Computed values

compound; symmetry; method; result
ScRhSi2 (scandium rhodium silicide); Pnma; r²SCAN; "unscreened plasma energy of free electrons 2.52 eV; least unscreened plasma energy over polarisations 1.26 eV; lowest plasmon 19.17 eV; sunlight absorbed by an opaque piece 50 %; daylight through a 10 nm film 17 %; width of hyperbolic range 0.02 eV"
LaRh2Zn4 intermetallic; P42/mnm; r²SCAN; "unscreened plasma energy of free electrons 4.74 eV; least unscreened plasma energy over polarisations 4.27 eV; lowest plasmon 11.72 eV; plasmonic quality −ε1/ε2 at 633 nm 0.14; sunlight absorbed by an opaque piece 38 %; daylight through a 10 nm film 22 %"
TiRhPdCu intermetallic; F-43m; r²SCAN; "unscreened plasma energy of free electrons 3.44 eV; lowest plasmon 9.42 eV; sunlight absorbed by an opaque piece 40 %; daylight through a 10 nm film 16 %; mean interband ε2 from 800 to 2500 nm 44"
Au2CuIn; I-4m2; r²SCAN; "unscreened plasma energy of free electrons 7.84 eV; least unscreened plasma energy over polarisations 7.23 eV; plasmonic quality −ε1/ε2 at 633 nm 1.1; sunlight absorbed by an opaque piece 23 %; daylight through a 10 nm film 29 %; width of hyperbolic range 0.00 eV"
MgV6Ge6 (magnesium vanadium germanide); P6/mmm; r²SCAN; "unscreened plasma energy of free electrons 2.80 eV; least unscreened plasma energy over polarisations 2.15 eV; lowest plasmon 18.84 eV; sunlight absorbed by an opaque piece 46 %; daylight through a 10 nm film 25 %; width of hyperbolic range 0.00 eV"
TiPdCuSn intermetallic; F-43m; r²SCAN; "unscreened plasma energy of free electrons 4.16 eV; lowest plasmon 13.83 eV; sunlight absorbed by an opaque piece 52 %; daylight through a 10 nm film 36 %; mean interband ε2 from 800 to 2500 nm 19"
NbV3W2 intermetallic; Cmmm; r²SCAN; "unscreened plasma energy of free electrons 6.53 eV; least unscreened plasma energy over polarisations 6.17 eV; lowest plasmon 11.41 eV; sunlight absorbed by an opaque piece 35 %; daylight through a 10 nm film 17 %; width of hyperbolic range 0.00 eV"
La2YAg5; I4/mmm; r²SCAN; "unscreened plasma energy of free electrons 3.30 eV; least unscreened plasma energy over polarisations 2.87 eV; lowest plasmon 10.46 eV; plasmonic quality −ε1/ε2 at 633 nm 0.58; sunlight absorbed by an opaque piece 40 %; daylight through a 10 nm film 37 %"
CuAg5Au2; Pbam; r²SCAN; "unscreened plasma energy of free electrons 8.09 eV; least unscreened plasma energy over polarisations 7.87 eV; plasmonic quality −ε1/ε2 at 633 nm 6.4; sunlight absorbed by an opaque piece 15 %; daylight through a 10 nm film 57 %; width of hyperbolic range 0.00 eV"
Zr2PdGe2 (zirconium palladium germanide); P4/mbm; r²SCAN; "unscreened plasma energy of free electrons 2.51 eV; least unscreened plasma energy over polarisations 2.46 eV; lowest plasmon 17.28 eV; sunlight absorbed by an opaque piece 49 %; daylight through a 10 nm film 27 %; width of hyperbolic range 0.00 eV"
CaRu2Zn2B (calcium ruthenium zinc boride); P4/mmm; r²SCAN; "unscreened plasma energy of free electrons 3.21 eV; least unscreened plasma energy over polarisations 3.00 eV; lowest plasmon 5.29 eV; sunlight absorbed by an opaque piece 50 %; daylight through a 10 nm film 34 %; width of hyperbolic range 0.00 eV"
Zr2Ni2Sn; P4/mbm; r²SCAN; "unscreened plasma energy of free electrons 3.69 eV; least unscreened plasma energy over polarisations 2.44 eV; lowest plasmon 16.18 eV; sunlight absorbed by an opaque piece 42 %; daylight through a 10 nm film 18 %; width of hyperbolic range 0.13 eV"
Ta2VSi6 (tantalum vanadium silicide); C222; r²SCAN; "unscreened plasma energy of free electrons 3.25 eV; least unscreened plasma energy over polarisations 2.92 eV; lowest plasmon 20.96 eV; sunlight absorbed by an opaque piece 50 %; daylight through a 10 nm film 17 %; width of hyperbolic range 0.00 eV"
La2NiGa12 intermetallic; P4/nbm; r²SCAN; "unscreened plasma energy of free electrons 3.84 eV; least unscreened plasma energy over polarisations 2.25 eV; lowest plasmon 14.02 eV; sunlight absorbed by an opaque piece 37 %; daylight through a 10 nm film 16 %; width of hyperbolic range 0.00 eV"
AuIn2; Fm-3m; r²SCAN; "unscreened plasma energy of free electrons 7.55 eV; lowest plasmon 10.09 eV; plasmonic quality −ε1/ε2 at 633 nm 0.08; sunlight absorbed by an opaque piece 24 %; daylight through a 10 nm film 11 %; mean interband ε2 from 800 to 2500 nm 30"
Sc6RuPd5 intermetallic; Cmmm; r²SCAN; "unscreened plasma energy of free electrons 5.32 eV; least unscreened plasma energy over polarisations 5.14 eV; lowest plasmon 11.07 eV; plasmonic quality −ε1/ε2 at 633 nm 0.38; sunlight absorbed by an opaque piece 39 %; daylight through a 10 nm film 46 %"
Pd2BiTe (palladium bismuth telluride); Pbcm; r²SCAN; "unscreened plasma energy of free electrons 4.19 eV; least unscreened plasma energy over polarisations 3.85 eV; lowest plasmon 10.73 eV; plasmonic quality −ε1/ε2 at 633 nm 0.99; sunlight absorbed by an opaque piece 28 %; daylight through a 10 nm film 30 %"
LiRh2Ga intermetallic; Fm-3m; r²SCAN; "unscreened plasma energy of free electrons 7.55 eV; lowest plasmon 17.76 eV; plasmonic quality −ε1/ε2 at 633 nm 0.66; sunlight absorbed by an opaque piece 32 %; daylight through a 10 nm film 41 %; mean interband ε2 from 800 to 2500 nm 14"
Ti2AgZn3 intermetallic; P4/mmm; r²SCAN; "unscreened plasma energy of free electrons 4.39 eV; least unscreened plasma energy over polarisations 3.03 eV; lowest plasmon 13.79 eV; plasmonic quality −ε1/ε2 at 633 nm 0.27; sunlight absorbed by an opaque piece 41 %; daylight through a 10 nm film 28 %"
Ca2Ni4ZnSn3 intermetallic; P-4m2; r²SCAN; "unscreened plasma energy of free electrons 4.50 eV; least unscreened plasma energy over polarisations 3.75 eV; lowest plasmon 12.93 eV; plasmonic quality −ε1/ε2 at 633 nm 0.53; sunlight absorbed by an opaque piece 37 %; daylight through a 10 nm film 36 %"
Sc2Pd3Ga2; C2/m; r²SCAN; "unscreened plasma energy of free electrons 4.02 eV; least unscreened plasma energy over polarisations 3.67 eV; lowest plasmon 12.78 eV; plasmonic quality −ε1/ε2 at 633 nm 0.34; sunlight absorbed by an opaque piece 41 %; daylight through a 10 nm film 34 %"
TiCoCuIn; F-43m; r²SCAN; "unscreened plasma energy of free electrons 2.04 eV; lowest plasmon 13.96 eV; sunlight absorbed by an opaque piece 48 %; daylight through a 10 nm film 30 %; mean interband ε2 from 800 to 2500 nm 38"
Ca4AuInN2 (calcium gold indium nitride); Amm2; r²SCAN; "unscreened plasma energy of free electrons 2.18 eV; least unscreened plasma energy over polarisations 0.49 eV; lowest plasmon 5.22 eV; sunlight absorbed by an opaque piece 56 %; daylight through a 10 nm film 44 %; width of hyperbolic range 0.39 eV"
YMg3Ru intermetallic; P21/m; r²SCAN; "unscreened plasma energy of free electrons 3.36 eV; least unscreened plasma energy over polarisations 2.95 eV; lowest plasmon 9.89 eV; plasmonic quality −ε1/ε2 at 633 nm 0.34; sunlight absorbed by an opaque piece 35 %; daylight through a 10 nm film 27 %"